{"formula": "Bi interface diffusion at the Cu(111) ∥ TaN(0001) CSL interface (WC-type TaN, N termination)", "case": "coincidence-site match of 4:3 surface cells, θ = 30°, TaN strain -0.6%, -0.6%", "xc": "RPBE", "remark": "the same calculation in r2SCAN missed its lab check; an idealized interface", "diffusion barrier of the Bi_CuV_Cu pair along [-101] [eV]": 1.14, "diffusion barrier of the Bi_CuV_Cu pair along [1-21] [eV]": 1.14}